DFT results

Ba2GdNbO6 [I4/m] by r²SCAN => mean on site force constant (Ba) 87 N/m, mean on site force constant (Gd) 239 N/m, mean on site force constant (Nb) 413 N/m, mean on site force constant (O) 150 N/m
SrZrN2 [R-3m] by r²SCAN => band gap's slope at 300 K (by vibrations at a fixed lattice) 0.72 meV/K, band gap's zero point shift (by vibrations at a fixed lattice) -76 meV, band gap's shift at 300 K (by vibrations at a fixed lattice) 112 meV